[r2SCAN, initial state alone] N20Ti19 (Cmmm), element: N: mean initial-state EB(N 1s) = 397.09 eV, largest initial-state N 1s core-level shift between any two sites = 0.98 eV